We ran binary-encounter-Bethe (BEB) theory on G0W0 levels//ωB97X-D3(BJ) on gaseous VH3 (name: vanadium trihydride) (remark: not checked against measurements) and found that its total electron impact ionisation cross-section at 10 eV is 0.000333 Å², its total electron impact ionisation cross-section at 12 eV is 0.355 Å², its total electron impact ionisation cross-section at 15 eV is 1.46 Å², its total electron impact ionisation cross-section at 20 eV is 2.93 Å², its total electron impact ionisation cross-section at 30 eV is 4.56 Å² and its total electron impact ionisation cross-section at 50 eV is 5.58 Å².
When gaseous CH2FCF2 (name: 1,1,2-trifluoroethyl radical) is calculated with binary-encounter-Bethe (BEB) theory on G0W0 levels//ωB97X-D3(BJ) (remark: not checked against measurements), the total electron impact ionisation cross-section at 10 eV is 0.00163 Å², the total electron impact ionisation cross-section at 12 eV is 0.0844 Å², the total electron impact ionisation cross-section at 15 eV is 0.272 Å², the total electron impact ionisation cross-section at 20 eV is 1.18 Å², the total electron impact ionisation cross-section at 30 eV is 3.50 Å² and the total electron impact ionisation cross-section at 50 eV is 6.07 Å².
When gaseous WOCl4(SMe2) (name: tetrachloro(dimethyl sulfide)oxotungsten) is calculated with binary-encounter-Bethe (BEB) theory on G0W0 levels//ωB97X-D3(BJ) (remark: not checked against measurements), the total electron impact ionisation cross-section at 10 eV is 0.000429 Å², the total electron impact ionisation cross-section at 12 eV is 0.742 Å², the total electron impact ionisation cross-section at 15 eV is 4.10 Å², the total electron impact ionisation cross-section at 20 eV is 11.3 Å², the total electron impact ionisation cross-section at 30 eV is 20.9 Å² and the total electron impact ionisation cross-section at 50 eV is 28.5 Å².
When gaseous ReOBr (name: bromooxorhenium) is calculated with binary-encounter-Bethe (BEB) theory on G0W0 levels//ωB97X-D3(BJ) (remark: not checked against measurements), the total electron impact ionisation cross-section at 10 eV is 0.282 Å², the total electron impact ionisation cross-section at 12 eV is 0.926 Å², the total electron impact ionisation cross-section at 15 eV is 2.57 Å², the total electron impact ionisation cross-section at 20 eV is 5.30 Å², the total electron impact ionisation cross-section at 30 eV is 8.57 Å² and the total electron impact ionisation cross-section at 50 eV is 11.0 Å².
We ran binary-encounter-Bethe (BEB) theory on G0W0 levels//ωB97X-D3(BJ) on gaseous BiBr (name: bismuth monobromide) (remark: not checked against measurements) and found that its total electron impact ionisation cross-section at 10 eV is 0.564 Å², its total electron impact ionisation cross-section at 12 eV is 1.66 Å², its total electron impact ionisation cross-section at 15 eV is 3.69 Å², its total electron impact ionisation cross-section at 20 eV is 6.12 Å², its total electron impact ionisation cross-section at 30 eV is 8.76 Å² and its total electron impact ionisation cross-section at 50 eV is 9.98 Å².
We ran binary-encounter-Bethe (BEB) theory on G0W0 levels//ωB97X-D3(BJ) on gaseous WS3 (name: tungsten trisulfide) (remark: not checked against measurements) and found that its total electron impact ionisation cross-section at 10 eV is 0.275 Å², its total electron impact ionisation cross-section at 12 eV is 1.66 Å², its total electron impact ionisation cross-section at 15 eV is 5.03 Å², its total electron impact ionisation cross-section at 20 eV is 9.33 Å², its total electron impact ionisation cross-section at 30 eV is 14.5 Å² and its total electron impact ionisation cross-section at 50 eV is 17.4 Å².
We ran binary-encounter-Bethe (BEB) theory on G0W0 levels//ωB97X-D3(BJ) on gaseous PH2Et (name: ethylphosphine) (remark: not checked against measurements) and found that its total electron impact ionisation cross-section at 10 eV is 0.0745 Å², its total electron impact ionisation cross-section at 12 eV is 0.470 Å², its total electron impact ionisation cross-section at 15 eV is 1.68 Å², its total electron impact ionisation cross-section at 20 eV is 4.22 Å², its total electron impact ionisation cross-section at 30 eV is 7.78 Å² and its total electron impact ionisation cross-section at 50 eV is 10.3 Å².
When gaseous SnHI3 (name: hydridotriiodotin) is calculated with binary-encounter-Bethe (BEB) theory on G0W0 levels//ωB97X-D3(BJ) (remark: not checked against measurements), the total electron impact ionisation cross-section at 10 eV is 0.0416 Å², the total electron impact ionisation cross-section at 12 eV is 2.27 Å², the total electron impact ionisation cross-section at 15 eV is 6.57 Å², the total electron impact ionisation cross-section at 20 eV is 12.0 Å², the total electron impact ionisation cross-section at 30 eV is 18.0 Å² and the total electron impact ionisation cross-section at 50 eV is 20.9 Å².